Simulation summary

formula & space group & method & remark & magnetic moment [μB per atom] \\
\hline
In3BiTe6 & P3m1, No. 156 & r2SCAN+rVV10 & - & 0.0 \\
ordered Sc0.6In0.4N & Cmmm, No. 65 & r2SCAN & - & 0.0 \\
Ta3ScN6 & F-43m, No. 216 & r2SCAN & - & 0.0 \\
V4O8PF & P4/n, No. 85 & r2SCAN+U & - & 0.0 \\
perovskite MnRbF3 & Pm-3m, No. 221 & r2SCAN+U & - & 0.0 \\
FeCuLu2O5 & Pmn2_1, No. 31 & r2SCAN+U & - & 0.0 \\
AlCrGeSe5 & C2/m & r2SCAN+rVV10 & the magnetic order is undecided & 0.0 \\
HfCu3O5 & Cm, No. 8 & r2SCAN & - & 0.0 \\
MoSr3Te5 & I4/mcm, No. 140 & r2SCAN & the magnetic order is undecided & 0.0 \\
Ir2CrO7 & P4/nmm, No. 129 & r2SCAN+rVV10 & the magnetic order is undecided & 0.0 \\
MoNiCl6 & R-3, No. 148 & r2SCAN+U+rVV10 & - & 0.0 \\
Sc2BiF3 & P-1, No. 2 & r2SCAN+rVV10 & - & 0.0 \\
Au2MoS4 & P63/mmc & r2SCAN+rVV10 & - & 0.0 \\
Sc3Si4Bi3 & P6_3/mmc, No. 194 & r2SCAN+rVV10 & - & 0.0 \\
Sc2CrFe3 & P63/mmc & r2SCAN & - & 0.5 \\
SrCl2 & P4_2/mnm, No. 136 & r2SCAN & - & 0.0 \\
Mg2LaAsS5 & C2, No. 5 & r2SCAN+rVV10 & - & 0.0 \\
CrMgCuLiO4 & P2/m, No. 10 & r2SCAN+U & the magnetic order is undecided & 0.1 \\
Sr5As3 & C2/m, No. 12 & r2SCAN & the magnetic order is undecided & 0.1 \\
WTaFeMnPb2Sr2O12 & Cc, No. 9 & r2SCAN & - & 0.0 \\
SnCa2 & Pnma, No. 62 & r2SCAN & - & 0.0 \\
Y2Sr2CP2 & P4mm, No. 99 & r2SCAN & the magnetic order is undecided & 0.0 \\
MnZn15Ag16F48 & I4/mmm, No. 139 & r2SCAN & the magnetic order is undecided & 0.1 \\
Co3TeO5 & I4/mmm, No. 139 & r2SCAN+U+rVV10 & the magnetic order is undecided & 0.0 \\
InSc2N2 & Immm, No. 71 & r2SCAN & - & 0.0 \\
ZnCr2 & I4/mmm, No. 139 & r2SCAN & - & 0.0 \\
TiFeB2O6 & Immm, No. 71 & r2SCAN+U & - & 0.0 \\
NiCo3U4 & R3m, No. 160 & r2SCAN & - & 0.6 \\
ZrAl2MgN4 & Pc, No. 7 & r2SCAN & - & 0.0 \\
CoGeMoSe6 & P3m1 & r2SCAN+rVV10 & - & 0.0 \\
Zn3TeO6 & R3, No. 146 & r2SCAN & - & 0.0 \\
Au3SbSe4 & C2/c, No. 15 & r2SCAN+rVV10 & - & 0.0 \\